Simulation summary

cubic hafnium mononitride (space group #225), Pd solute, rich limits from the elemental reference phases or the onset of spontaneous vacancy formation, neglecting secondary compound phases / r²SCAN (remark: this method missed its lab check) / equilibrium E_a for Hf-vacancy-assisted diffusion from the ground-state site, Hf-rich: 3.93 eV / activation energy for N-vacancy-mediated diffusion at equilibrium under Hf-rich conditions, referenced to the most stable site: 3.37 eV / activation energy for Hf-vacancy-mediated diffusion at equilibrium under N-rich conditions, referenced to the most stable site: 3.04 eV / equilibrium E_a for N-vacancy-assisted diffusion from the ground-state site, N-rich: 6.02 eV
cubic hafnium monocarbide (space group #225), La solute, rich limits from the elemental reference phases or the onset of spontaneous vacancy formation, neglecting secondary compound phases / RPBE on r2SCAN geometries (remark: the same calculation in r2SCAN missed its lab check; this route is in doubt) / equilibrium E_a for Hf-vacancy-assisted diffusion from the ground-state site, Hf-rich: 9.74 eV / activation energy for Hf-vacancy-mediated diffusion at equilibrium under C-rich conditions, referenced to the most stable site: 8.62 eV